compound & space group & system & functional & DOS near E$_F$ (about ±0.2 eV) [states/eV per atom] \\
\hline
LaCu$_2$Ga$_2$ & P4/nmm, no. 129 & fixed LaRh$_2$Ga$_2$ cell & r²SCAN & 0.592 \\
Ta$_2$SnS$_4$Se$_2$ & P3m1, no. 156 & - & OFR2 & 0.690 \\